Calculated properties

We ran DFT (PBEsol) on Cu4Ga4Li3MgSc3 in R3m and found that its magnetic moment per atom is 0.00 μ_B/atom.